Crystal	Functional	Remark	Theoretical Tauc band gap [eV]	n at 633 nm
amorphous Ta54Zr46 oxide	r2SCAN with HSE06's shift	a learned potential made the glass	4.761	2.185